Simulation summary

According to ωB97X-D3(BJ), gaseous CoCp(PMe3) (name: (cyclopentadienyl)(trimethylphosphine)cobalt) has a minimum Co–C distance between central atom and ligand of 2.128 Å, a longest center-to-ligand Co–C distance of 2.225 Å, a r(Co-P) of 2.182 Å and a Cp–Co–P bond angle of 139 degrees.
At the ωB97X-D3(BJ) level, gaseous Co(EtCp)(OH)⁺ (singlet, cation of: (ethylcyclopentadienyl)(hydroxo)cobalt) (remark: a ground state's spin is unsure) shows a minimum Co–C distance between central atom and ligand of 1.985 Å, a longest center-to-ligand Co–C distance of 2.059 Å, a r(Co-O) of 1.667 Å and a EtCp-Co-O angle of 154 degrees.